orthorhombic HfZr2NiAu2Al3 in Amm2 by r2SCAN -> principal component of the electric field gradient at the hafnium site -13.7 ×10²¹ V/m², Hf-site field-gradient asymmetry parameter 0.82, magnitude of the Hf quadrupole coupling constant 1113 MHz, highest NQR transition frequency for Hf 222 MHz, principal component of the electric field gradient at the zirconium site 6.20 ×10²¹ V/m², Zr-site field-gradient asymmetry parameter 0.99
Sc3Ag4Al2 in C2/m by r2SCAN -> principal component of the electric field gradient at the aluminum site 3.77 ×10²¹ V/m², Al-site field-gradient asymmetry parameter 0.15, magnitude of the Al quadrupole coupling constant 13.4 MHz, highest NQR transition frequency for Al 3.99 MHz
hexagonal Mg3Rh3Ga2B in P-62m by r2SCAN -> principal component of the electric field gradient at the magnesium site -0.44 ×10²¹ V/m², Mg-site field-gradient asymmetry parameter 0.32, magnitude of the Mg quadrupole coupling constant 2.13 MHz, highest NQR transition frequency for Mg 0.626 MHz, principal component of the electric field gradient at the rhodium site -2.84 ×10²¹ V/m², Rh-site field-gradient asymmetry parameter 0.49
trigonal ThCu2P2 in P-3m1 by r2SCAN -> principal component of the electric field gradient at the thorium site 2.69 ×10²¹ V/m², Th-site field-gradient asymmetry parameter 0.00, magnitude of the Th quadrupole coupling constant 202 MHz, highest NQR transition frequency for Th 60.6 MHz, principal component of the electric field gradient at the copper site 1.55 ×10²¹ V/m², Cu-site field-gradient asymmetry parameter 0.00
cubic Ca2La6CoRu in Fm-3m by r2SCAN -> principal component of the electric field gradient at the ruthenium site 0.00 ×10²¹ V/m²
C14H14Br2N4Pb in P2/c by r²SCAN+rVV10 -> principal component of the electric field gradient at the lead site 2.44 ×10²¹ V/m², Pb-site field-gradient asymmetry parameter 0.91, principal component of the electric field gradient at the bromine site -9.90 ×10²¹ V/m², Br-site field-gradient asymmetry parameter 0.51, magnitude of the Br quadrupole coupling constant 73.9 MHz, highest NQR transition frequency for Br 38.5 MHz
Pt4Sb in Imma by r2SCAN -> principal component of the electric field gradient at the antimony site 10.5 ×10²¹ V/m², Sb-site field-gradient asymmetry parameter 0.01, magnitude of the Sb quadrupole coupling constant 138 MHz, highest NQR transition frequency for Sb 41.3 MHz
orthorhombic Cs2CaInSb2 in Ibam by r²SCAN+rVV10 -> principal component of the electric field gradient at the antimony site 21.5 ×10²¹ V/m², Sb-site field-gradient asymmetry parameter 0.95, magnitude of the Sb quadrupole coupling constant 282 MHz, highest NQR transition frequency for Sb 75.2 MHz